Calculated properties

Task: estimate the r2SCAN+rVV10 result for one Ni atom on suspended single-layer 1H-MoSe₂ containing one Mo vacancy (where the atom settles on the sheet).
Answer: q_Bader(Ni) 0.39 e, site-projected moment of Ni (Hirshfeld scheme) 0.00 μB, total spin moment M_tot 0 μB, shortest Ni-Se distance 2.32 Å and shortest Ni-Mo distance 2.88 Å

Task: estimate the GGA-PBEsol result for a single Mo adatom at an A step (with a square microfacet) of Ru(0001) (remark: the same calculation in r2SCAN+rVV10 missed its lab check on barriers).
Answer: upper-terrace surface diffusion activation energy, hop mechanism 0.587 eV, hopping barrier for interlayer transport down the step, measured from the upper-edge site 1.107 eV, ES barrier for descent by hopping, E_saddle(step) − E_saddle(terrace) 0.801 eV, Ea for step descent by exchange (initial state at the upper step edge) 0.405 eV and Ehrlich–Schwoebel barrier for exchange (step-descent saddle energy minus terrace saddle energy) 0.099 eV

Task: estimate the HSE06 ΔSCF on r2SCAN+rVV10 geometries result for a Cl atom (bonded to Ta; Cl-Ta 2.32 Å; one of 2 alike) of gaseous tantalum pentachloride (TaCl5) (isolated molecule) (remark: its lab check passed, but lacked some of these elements).
Answer: Cl 2p3/2 core-electron binding energy (CEBE) relative to vacuum after calibration to a single measured line 205.58 eV and Cl 2p3/2 binding energy shift relative to Cl bonded to H in gas-phase HCl -1.81 eV

Q: What does HSE06 on r2SCAN geometries give for an O atom (neighbours In at 2.15 Å (which has 6 O), In at 2.21 Å (5 O), In at 2.34 Å (5 O), In at 2.40 Å (5 O); 2.6 Å from the defect) at interstitial H (charge -1; as H on metal; nearest metals In at 1.9 Å, In at 2.0 Å, In at 2.2 Å, Zn at 2.9 Å and Ga at 3.2 Å) in a-In–Ga–Zn–O with cation ratio In:Ga:Zn = 2:2:1 (remark: such values missed their lab check; a learned potential made the glass; usually not the lowest form at this charge)?
A: The ¹⁷O QCC (C_Q) is 2.74 MHz and the ηQ is 0.36.

Task: estimate the r2SCAN+SOC result for Au2InGa2 (space group P63/mmc) (r2SCAN structure).
Answer: resistivity–mean free path product for transport along a, constant-λ approximation 10.5 ×10⁻¹⁶ Ω m², product of bulk resistivity and electron mean free path for current along c, with constant mean free path 22.8 ×10⁻¹⁶ Ω m² and resistivity-mean free path product ρλ in the constant-λ approximation (from the orientationally averaged conductivity) 12.8 ×10⁻¹⁶ Ω m²

Q: What does r2SCAN on PBEsol geometries give for randomly distributed C interstitials in tantalum metal (space group Im3̄m) (12.0 for every 100 atomic sites of the perfect crystal)?
A: The rough proportion of the projected density of states (PDOS) at the Fermi energy due to tantalum is 100 % and the rough proportion of the projected density of states (PDOS) at the Fermi energy due to carbon is 0.0 %.

Q: What does a collision-limit estimate on r2SCAN-D4//PBE0-D3(BJ) give for the gas-phase reaction SnHCl3 → SnHCl2 + Cl (remark: not checked against measurements)?
A: The upper-bound log10 k(p→∞) at 200 °C, with k in s⁻¹ is -22.1, the upper-bound log10 k(p→∞) at 300 °C, with k in s⁻¹ is -15.2 and the upper-bound log10 k(p→∞) at 400 °C, with k in s⁻¹ is -10.4.

Q: What does GGA-PBEsol give for boron- and lutetium-codoped wurtzite AlN, with 4.17% and 4.17% of cation sites occupied, respectively (unstressed, disorder represented by a single Al₄₄B₂Lu₂N₄₈ quasirandom cell)?
A: The ε11^S (static, ⊥ c) is 8.77 and the static dielectric constant parallel to c at constant strain, ε∥^S is 10.21.

Q: What does r²SCAN give for polar orthorhombic (Pca21) HfO₂ with Sc on 6.25% of the cation sites and Ta on 6.25% of the cation sites (unstressed, disorder represented by a single Hf₂₈Sc₂Ta₂O₆₄ quasirandom cell) (remark: not checked against measurements)?
A: The Hill bulk modulus, BH is 216 GPa and the G_VRH is 116 GPa.

Task: estimate the LAK + Landauer transport result for the Σ35 (513)[11-2] symmetric tilt grain boundary in fcc Ir (remark: the same calculation in r2SCAN missed its lab check).
Answer: area-specific resistance 0.534 fΩ m², 1 − T̄ (T̄ = mean electron transmission probability) 51.6 % and Landauer conductance per unit area 0.9672 ×10¹⁵ S/m²

Q: What does binary-encounter-Bethe (BEB) theory on Hartree-Fock orbitals with an ωB97M-V threshold give for gaseous TaEtCl4 (name: tetrachloro(ethyl)tantalum) (remark: not checked against measurements; Hartree-Fock's electronic state may differ from DFT's)?
A: The total electron-impact ionization cross section at 12 eV is 0.208 Å², the total electron-impact ionization cross section at 15 eV is 1.85 Å², the total electron-impact ionization cross section at 20 eV is 6.95 Å², the total electron-impact ionization cross section at 30 eV is 13.9 Å², the total electron-impact ionization cross section at 50 eV is 19.7 Å² and the total electron-impact ionization cross section at 70 eV is 20.8 Å².

Task: estimate the HSE result for a substitutional Si impurity at the N site in gallium aluminum nitride GaAl₇N₈ (space group Cm) (ordered alloy, 2a site coordinated by 3 Al and 1 Ga at an average distance of 1.91 Å) (remark: not checked against measurements).
Answer: no-phonon line energy for electron trapping by the defect in charge state 0 2.48 eV, E_rel (e⁻ capture at q = 0) 0.65 eV, mean energy of the phonons coupled to electron capture by a center of charge 0 79 meV, lower-bound Huang-Rhys factor for capture of an electron by the defect with charge 0 8.2, classical nonradiative multiphonon (NMP) barrier for electron capture in charge state 0 1.28 eV and photoluminescence peak energy for radiative recombination of a conduction-band electron with the defect in charge state 0 1.83 eV

Task: estimate the ωB97M-V//ωB97X-D3(BJ) result for the gas-phase dissociative ionization e⁻ + BF3(py) → BF3⁺ + pyridine + 2 e⁻ (py: pyridine) (remark: not checked against measurements).
Answer: thermochemical threshold Eth(0 K) 16.22 eV

Q: What does rev-vdW-DF2 give for the reaction SiCl3N(C(CH3)(NCH3))(CH3)* → Me-amd* + SiCl3* on Ni-terminated δ-Ni2Si(100) (axes b < a < c) (Me-amd: N,N'-dimethylacetamidinate) (remark: this method missed its lab check; DFT didn't follow the whole path; further bonds break past the saddle)?
A: The saddle-point energy with respect to the gaseous reactant is -1.11 eV.

Q: What does rev-vdW-DF2 give for the IrAl(110) slab with one As atom substituted at the Ir site 0.3 Å below its Al/Ir-terminated surface (As shifts off the site during geometry optimization) (remark: this method missed its lab check on pure metals)?
A: The E_subst for As replacing Ir, with μ(As) = E(AsH₃, gas) − (3/2)E(H₂, gas) and μ(Ir) = E(solid Ir) per atom is 0.02 eV and the E_segr from a like site at 4.4 Å depth to this site (negative if exothermic) is -2.67 eV.

Q: What does GGA-PBEsol give for molybdenum atoms randomly occupying silicon lattice sites in molybdenum disilicide (space group I4/mmm) (c = 3.2/100 per lattice site, or 5% relative to Si sites only)?
A: The minimum Mo–Mo nearest-neighbor distance is 2.28 Å, the minimum Mo–Si nearest-neighbor distance is 2.41 Å and the minimum Si–Si nearest-neighbor distance is 2.50 Å.

Task: estimate the r2SCAN ΔSCF on r2SCAN+rVV10 geometries result for a C atom (in C9H24HfN3; bonded to 3 H and N; one of 3 alike) of the adsorbed product of the step Hf(NEtMe)4 → Hf(NEtMe)3* + NEtMe* on bare Si(100) in the p(2×2) buckled-dimer reconstruction (at a coverage of 0.85/nm²) (remark: its lab check passed, but had no case like this; the product may have lower forms).
Answer: C 1s XPS peak position on a binding-energy scale zeroed at the adsorbate-free surface's vacuum level and calibrated with one measured line 290.98 eV

Q: What does r2SCAN+rVV10 give for a free-standing (112) slab of tetragonal (P42/nmc) HfO₂ with 7 cation layers (bare slab, Miller indices for a 3.6 × 3.6 × 5.2 Å cell) (remark: not checked against measurements; the film left that phase as it relaxed, and what it became depends on the search)?
A: The cation layer 1 effective coordination number (layers numbered from the higher-vacuum-level side) is 5.2, the cation layer 2 effective coordination number (layers numbered from the higher-vacuum-level side) is 5.8, the cation layer 3 effective coordination number (layers numbered from the higher-vacuum-level side) is 6.6, the cation layer 4 effective coordination number (layers numbered from the higher-vacuum-level side) is 6.3, the cation layer 5 effective coordination number (layers numbered from the higher-vacuum-level side) is 6.6 and the cation layer 6 effective coordination number (layers numbered from the higher-vacuum-level side) is 5.8.

Q: What does RPBE ΔSCF on r2SCAN+rVV10 geometries give for a surface Mo atom (bonded to H and 10 Mo, and to C of the adsorbate; level with the adsorbate-free surface's top heavy atom; one of 4 alike) beside intact adsorbed HfCp2Me2 on bare Mo(110) surface (at a coverage of 0.89/nm²) (remark: its lab check passed, but had no case like this; partly dissociated, with a bond stretched by over 18%; at best metastable, as a reacted form is lower)?
A: The binding energy Eb of the molybdenum 3d5/2 level with respect to the Fermi energy after calibration to one experimental line is 227.73 eV and the Mo 3d5/2 CLS relative to the substrate component is -0.17 eV.

Task: estimate the HSE06 on r2SCAN geometries result for an O atom (bonded to 4 In; 3.45 Å from the defect) at interstitial H (charge -1; as a hydroxyl; nearest metals In at 2.7 Å, In at 2.9 Å, In at 2.9 Å, In at 3.0 Å and In at 3.2 Å) in amorphous In₂O₃ (remark: such values missed their lab check; a learned potential made the glass; the structure isn't a minimum in HSE06; it may ionize in a larger cell; metals trap two of the electrons, and in HSE06 such forms are almost never as stable as charge +1; includes a lasting rearrangement of the glass).
Answer: ¹⁷O QCC (C_Q) 2.71 MHz

Task: estimate the rev-vdW-DF2 result for the elementary step SiH₂Cl* + * → SiHCl* + H* on Ni(111) (remark: not checked against measurements).
Answer: ΔEr (each adsorbed species calculated separately) -0.12 eV

Task: estimate the HSE06 ΔSCF on r2SCAN geometries result for N on Ge's site next to Sn on Ge's site in diamond-cubic Ge (space group Fd-3m) (at the measured lattice, charge -1, atom: Sn with 1 N at 2.14 Å and 3 Ge at 2.66 Å, part of the defect) (remark: such values missed their lab check, which had only other elements; one k-point can split like atoms by about 0.3 eV).
Answer: ΔEB(Sn 3d) relative to Sn_Ge (q = 0) 0.18 eV

Task: estimate the r²SCAN result for interstitial O at the coincidence interface of Al3Sc(111) with Si-terminated 3C-SiC(111) (one solute atom per 1.16 nm², with SiC strained 4.1% and 4.1% to fit a 4:13 surface-cell match at 13.9° rotation) (remark: this method missed its lab check; an idealized interface, with no sites tried inside the SiC; the conductor would break within itself first).
Answer: Rice-Wang embrittlement energy per solute atom, signed negative for embrittlers and positive for cohesion enhancers, solute ending up on the Al₃Sc fracture surface -0.10 eV and change in interfacial work of separation ΔW_sep per area, solute on the Al₃Sc side after fracture -0.01 J/m2

Task: estimate the ωB97X-D3(BJ) result for gaseous ReF⁺ (sextet, cation of: rhenium monofluoride).
Answer: zero-point energy correction 0.046 eV and vibrational constant ωe 750 cm-1

Task: estimate the ωB97X-D3(BJ) result for the transition state of the gas-phase ligand exchange Si(CH3)3(N(CH3)2) + AlCl3 → SiCl(CH3)2(N(CH3)2) + Al(CH3)Cl2 (singlet path).
Answer: Al···C separation in the nascent bond 1.98 Å and Mayer bond order between the bond-forming Al and C atoms 0.92

Q: What does r2SCAN on HSE06 geometries give for a substitutional B impurity at the Si site in sinoite (disilicon dinitride oxide) (charge +1, spin 1, about C1 symmetry, nucleus: Si with 1 O at 1.61 Å and 3 N at 1.70 to 1.82 Å, 3.4 Å from the atom with the most spin, mean of 2 alike)?
A: The atomic spin population (Voronoi partitioning) is -0.007 electrons.

Task: estimate the r2SCAN+rVV10 on rescaled rev-vdW-DF2 geometries result for substitutional Cl at the Co site 0.7 Å below the Si-terminated CoSi₂(111) surface (remark: the same calculation in rev-vdW-DF2 missed its lab check on pure metals; the thin clean slab is slightly more stable with its upper planes slid; metastable, as the impurity lies over 1 eV lower away from the site).
Answer: substitution energy with Cl referenced to HCl(g) − ½ H₂(g) and Co to ferromagnetic bulk Co 2.97 eV and E_segr from a like site at 3.8 Å depth to this site (negative if exothermic) -0.83 eV

Q: What does r2SCAN on HSE06 geometries give for a substitutional Na impurity at the Ga site in wurtzite gallium(III) nitride (charge 0, spin 1, about Cs symmetry, nucleus: Ga with 4 N at 1.93 to 1.94 Å, 1.94 Å from the atom with the most spin, mean of 2 alike, the lower in isotropic coupling's size of 2 such) (remark: the isotropic part lacks core polarization; in a test radical the isotropic part was over 25% off the all-electron value)?
A: The isotropic hf interaction constant a of ⁶⁹Ga is -47.4 MHz and the ⁶⁹Ga anisotropic hyperfine parameter b (A∥ = a + 2b) is 0.74 MHz.

Task: estimate the ωB97X-D3(BJ) result for the reactant complex of the gas-phase abstraction Ru(C6H6)(chd) + OH → Ru(cyclo[CH2CHCHCHCHCH])(C6H6) + H2O (doublet; chd: 1,3-cyclohexadiene).
Answer: entropy relative to the separated reactants at 298 K and 1 bar -148.0 J/(mol K), bond length d_Ru–O of the additional bond between the two reacting species 1.94 Å, Mayer bond order of the additional Ru–O bond between the two reactants 0.89, Hirshfeld charge of the first reactant fragment 0.32 e and α minus β electron population on the first reactant's atoms 0.85

Task: estimate the r²SCAN result for a substitutional F impurity at the P site in zinc-blende indium(III) phosphide (space group F4̄3m) (charge q = 0, off-site relaxation of F, quasi-interstitial beside the vacant site) (remark: rough, as an atom is too loosely held to be harmonic).
Answer: on-site force constant of F along the softest direction 0.8 eV/Å², intermediate principal value of the onsite force-constant tensor Φii of the fluorine atom 1.9 eV/Å² and on-site spring constant k_max of fluorine in the direction of greatest stiffness 8.6 eV/Å²

Q: What does LDA on rescaled PBEsol geometries give for the [112̄]-oriented open step edge on the (111) face of copper (space group Fm3̄m) (unreconstructed, monatomic height) (remark: not checked against measurements; fitted to a few narrow terraces)?
A: The step-step interaction coefficient A (energy per unit length A/w², terrace width w) is 147 meV Å.

Task: estimate the r2SCAN ΔSCF result for a native O interstitial next to a substitutional S impurity at the O site in α-quartz silicon dioxide (space group P3₂21) (charge -2, atom: S with 1 Si at 1.97 Å, part of the defect) (remark: such values missed their lab check, which had only other elements).
Answer: ΔEB(S 2p) relative to S_O (q = 0) -4.05 eV, S 2p initial-state CLS vs. S_O (q = 0) -3.88 eV and final-state relaxation contribution to the S 2p BE shift (reference: S on the O sublattice at charge 0) -0.17 eV